Task: estimate the RPBE//r2SCAN+rVV10 result for the reaction Ge2H6(g) → GeH3* + GeH3* (dissociative adsorption) at the two atoms of one dimer (bare Si and bare Si) on otherwise H-covered Si(001)-2×1 (2.36 nm² cell) (remark: not checked against measurements).
Answer: E_ads before reaction (negative = bound) 0.23 eV and overall reaction energy, from the separated reactants to the product -1.87 eV